MACE-MPA-0 (machine-learned potential) gives a neutral Sc vacancy in Sc2InN (space group R-3m) (28-atom cell, from the pure elements) a ΔE_f of 2.53 eV.

OFR2 predicts that a neutral O vacancy in Ti5Si3O (space group P63/mcm) (36-atom cell, from the pure elements) (remark: doubtful: it includes the strain energy of another functional's geometry) has a ΔE_f of 4.84 eV.

LAK gives a neutral H interstitial in HfW2TiO8 (space group Cmm2) (24-atom cell, from the pure elements) (remark: doubtful: it includes the strain energy of another functional's geometry) a ΔE_f of 1.26 eV.

SevenNet-l3i5 (machine-learned potential) gives a neutral As vacancy (site 1 of 3) in GaAl5P3As3 (space group Pmm2) (24-atom cell, from the pure elements) a ΔE_f of 3.62 eV.

r²SCAN gives a neutral Mg-on-Au antisite (site 3 of 5) in MgMnAu14 (space group P4/mmm) (32-atom cell, from the pure elements) a ΔE_f of -1.57 eV.

r²SCAN predicts that a neutral Ni-on-Al antisite in Zr2Ir2NiCuAl2 (space group P-4m2) (32-atom cell, from the pure elements) has a ΔE_f of 1.85 eV.

r²SCAN gives a neutral Ga-site vacancy (VGa) (5-fold site) in Ba₂InGa₃Ge₄ (space group P4̄m2, No. 115) (30-atom cell, from the pure elements) a ΔE_f of 0.91 eV.

LDA gives a neutral Ca vacancy in CaNiSi3 (space group I4mm) (25-atom cell, from the pure elements) (remark: doubtful: it includes the strain energy of another functional's geometry) a ΔE_f of 3.43 eV.

rMS-RPBEl gives a neutral Sb-site vacancy (VSb) (site 1 of 4) in InAlAsSb (space group Cm, No. 8) (32-atom cell, from the pure elements) (remark: doubtful: it includes the strain energy of another functional's geometry) a ΔE_f of 2.64 eV.

r2SCAN+D3(BJ) gives a neutral Ta interstitial (Taᵢ) in TaP (tantalum phosphide) (space group I4₁md, No. 109) (36-atom cell, Ta-rich) a ΔE_f of 6.83 eV.

SG4 predicts that a neutral Ti vacancy (4-fold site) in Ti4ZnN2 (space group Cmcm) (42-atom cell, from the pure elements) (remark: doubtful: it includes the strain energy of another functional's geometry) has a ΔE_f of 5.19 eV.

r²SCAN predicts that a neutral Hg-site vacancy (VHg) (next to 2 S and 2 Te) in MgHg₂STe₂ (space group Cm, No. 8) (36-atom cell, from the pure elements) has a ΔE_f of 1.52 eV.

GGA-PBEsol predicts that a neutral Ga-site vacancy (VGa) (6-fold site) in Ca₃Cu₂Ga₉ (space group C2/m, No. 12) (28-atom cell, from the pure elements) has a ΔE_f of 1.23 eV.

MACE-MPA-0 (machine-learned potential) predicts that a neutral Hf-site vacancy (VHf) in HfZrAg (space group P4/nmm, No. 129) (24-atom cell, from the pure elements) (remark: doubtful: it relaxed to a cell whose proportions differ from the given one's by over 8%) has a ΔE_f of 2.51 eV.

HSE06 gives a neutral Zn vacancy in RhAuCuZn (space group F-43m) (32-atom cell, from the pure elements) (remark: doubtful: it includes the strain energy of another functional's geometry) a ΔE_f of 2.35 eV.

HSE06 gives a neutral Ba-on-Cd antisite in Ba2CdH6 (space group I4/mmm) (36-atom cell, from the pure elements) (remark: doubtful: it includes the strain energy of another functional's geometry) a ΔE_f of 1.15 eV.

r²SCAN gives a neutral Sn antisite on the Au site (SnAu) (4-fold site) in Ba₂Au₃Zn₄Sn (space group C222, No. 21) (30-atom cell, from the pure elements) a ΔE_f of 0.14 eV.

HSE06 gives a neutral Ga-on-Al antisite in InGaAl2N4 (space group I-42m) (32-atom cell, from the pure elements) (remark: doubtful: it includes the strain energy of another functional's geometry) a ΔE_f of 1.84 eV.

HSE06 predicts that a neutral Zn antisite on the Ti site (ZnTi) (site 2 of 4) in Ti₉ZnIn₂ (space group P4/mmm, No. 123) (24-atom cell, from the pure elements) (remark: doubtful: it includes the strain energy of another functional's geometry) has a ΔE_f of 0.06 eV.

SevenNet-0 (machine-learned potential) predicts that a neutral Rb interstitial in Rb2Li4SbBi (space group Pmm2) (32-atom cell, from the pure elements) has a ΔE_f of 0.55 eV.

HSE06 gives a neutral Nb-site vacancy (VNb) (site 5 of 7) in Nb₁₃Rh₃ (space group Amm2, No. 38) (32-atom cell, Nb-rich) (remark: doubtful: it includes the strain energy of another functional's geometry) a ΔE_f of 3.59 eV.

GGA-PBEsol gives neutral interstitial H (Hᵢ) in ordered Sn₀.₄Si₀.₆ (space group Cm, No. 8) (30-atom cell, Si-rich) a ΔE_f of 0.86 eV.

MS1 predicts that a neutral N interstitial in Rh4Cu5 (space group I4/mmm) (27-atom cell, Rh-rich) (remark: doubtful: it includes the strain energy of another functional's geometry) has a ΔE_f of 1.63 eV.

MACE-MPA-0 (machine-learned potential) gives neutral interstitial H (Hᵢ) in PdAl₆Ge₂ (space group P31m, No. 157) (27-atom cell, from the pure elements) a ΔE_f of 0.23 eV.